DFT results

With SevenNet-0 (machine-learned potential), we obtain for Al2Ga3NP4 (space group Cm, no. 8) an average volume per atom of 18.9 Å3/atom.

Calculations on ordered Hf0.5Zr0.5Se2I2 (space group P1, no. 1) with HSE06+D3 yield an average volume per atom of 32.9 Å3/atom.

With GGA-PBEsol, we obtain for AuCa2Pt (space group P21/m, no. 11) an average volume per atom of 23.2 Å3/atom.

With MACE-MPA-0 (machine-learned potential), we obtain for Co5Nb6Rh (space group C2/m, no. 12) an average volume per atom of 14.6 Å3/atom.